Computed values

NiSc2O5 (P-1) | r2SCAN+U | mean atomic volume: 11.2 Å^3/atom
Ga₂S₄Zn (Imma) | HSE | theoretical VBM–CBM gap: 0.45 eV
CrVO4-type AlO₄P | a fit to the RPA's screening (on r2SCAN's bands) | range-separation parameter of the model dielectric function: 1.48 Å⁻¹
GeSb₂Zn (R3m) | r2SCAN+rVV10 | ρ_calc: 5.61 g/cm3 | energy relative to competing phases: 67 meV/atom | cohesive energy per atom: 2.81 eV atom⁻¹ | Fermi-level density of states: 0.19 per eV per atom
CuF₂Hf (P2/c) | r²SCAN | mean atomic volume: 13.0 Å^3/atom
BaNbN2 (P4/nmm) | r²SCAN | net magnetization: 0.00 Bohr magnetons per atom
B₂MnSc₂ (P4/mbm) | r²SCAN | ρ_calc: 4.16 g/cm3 | energy relative to competing phases: 134 meV/atom | cohesive energy per atom: 5.18 eV atom⁻¹ | Fermi-level density of states: 0.38 per eV per atom
PbMnO(BO3) (Pnma) | r2SCAN+U+rVV10 | maximum magnetic moment on an individual atom: 3.31 Bohr magnetons | net magnetization: 0.55 T | magnetic energy difference ΔE = E_other − EFM (lowest-energy other order): 3.3 meV per magnetic atom